Computed values

We ran PBEsol+U on Ti<sub>2</sub>LaKO<sub>6</sub> (space group Amm2, No. 38) (+2% biaxial strain in the (001) plane) and found that its computed smallest valence-to-conduction band gap at the same k-point is 2.288 eV.
When PtVTe<sub>4</sub> (space group P2/m, No. 10) is calculated with r2SCAN+rVV10, the electronic DOS in a window of about ±0.2 eV centered on the Fermi energy is 0.435 states/eV per atom, the spin polarization near the Fermi level is 26.46 % and the largest atomic spin magnetic moment is 1.858 μ_B.
In the lab, LiCl (NaCl structure, Fm-3m) shows a band gap of 9.4 eV. When wurtzite LiCl is calculated with LDA, the computed smallest valence-to-conduction band gap at the same k-point is 5.801 eV.
We ran LDA on In<sub>2</sub>AgAu<sub>2</sub> (space group P3m1, No. 156) (+4.5% biaxial strain in the (0001) plane, other dimensions held) and found that its computed energy band gap is 0.00 eV.
We ran PBEsol on AuCr2GaO4 (space group C2/m) (-1% biaxial strain in the (001) plane) (remark: not the ground state) and found that its lattice parameter a is 12.50 angstrom, its b is 2.898 angstrom, its unit-cell edge length c is 5.061 angstrom, its density is 7.936 g/cm3, its average distance from each atom to its closest neighbor is 1.988 angstrom and its shortest O–neighbor distance in the first coordination shell is 1.945 angstrom.
We ran PBE on Pb2FeBiO6 (space group P4/mmm) and found that its net magnetization is 0.37 μB/atom.
We ran PBEsol on Mg2SSe (space group R3m) (remark: without LO-TO splitting) and found that its maximum zone-center phonon frequency (no LO-TO splitting) is 339 cm^-1.
We ran LDA on ordered TiGa<sub>0.5</sub>Al<sub>0.5</sub> (space group Pmm2, No. 25) (+3% uniaxial strain along [100], other dimensions held) and found that its computed energy band gap is 0.00 eV.
We ran MACE-MPA-0 (machine-learned potential) on CrHfCN (space group P3m1, No. 156) and found that its atomic volume is 10.2 Å³/atom.
When Ca<sub>2</sub>P (space group R-3m, No. 166) is calculated with PBE+D3(BJ), the density is 1.878 g/cm3, the average distance from each atom to its closest neighbor is 2.810 angstrom, the lattice parameter a is 4.162 angstrom, the unit-cell edge length c is 19.64 angstrom and the average distance from the P site to its 6 nearest neighbors is 2.810 angstrom.
We ran PBE on a sheet of Sn4SeS7 (remark: doubtful) and found that its ionisation energy is 6.56 eV.
When NbH (space group I4/mmm) is calculated with r²SCAN, the electronic DOS in a window of about ±0.2 eV centered on the Fermi energy is 0.408 states/eV per atom and the average electron speed at the Fermi level is 5.681 10⁵ m/s.